First-principles data

GGA-PBEsol gives Rh4CoCr2V (I4/mmm) (under 1.5 GPa) (remark: doubtful: the k-mesh, or the interpolation on it, may be too coarse) a net spin moment of 0.17 μB per atom.
DFT-LDA predicts that CoNi5Cu4 (P4/mmm) has a net spin moment of 0.29 μB per atom.
r²SCAN predicts that Ti5Co6Ta (Cmmm) has a net spin moment of 0.53 μB per atom.
mBEEF predicts that IrCo3Ag (R3m) has a net spin moment of 1.25 μB per atom.
HSE predicts that AgV2O6 (P-1) has a net spin moment of 0.11 μB per atom.
GGA-PBEsol gives FeMnYSi2 (C2) a net spin moment of 0.48 μB per atom.
HSE predicts that NiZn2Li3Na3O6 (P31m) has a net spin moment of 0.13 μB per atom.
r²SCAN predicts that IrFeO4 (I41md) has a net spin moment of 0.28 μB per atom.
optPBE-vdW gives NbTaCr2C4 (P2/m) a net spin moment of 0.44 μB per atom.
PBEsol+U+SOC gives U3O8 (Cmmm) (starting from the C222 structure) a net spin moment of 0.13 μB per atom.
TASK predicts that NiMnSeS3 (Cm) has a net spin moment of 0.50 μB per atom.
r²SCAN gives MnCu2Zn (P4/mmm) (-0.5% biaxial strain in the (001) plane) a net spin moment of 0.00 μB per atom.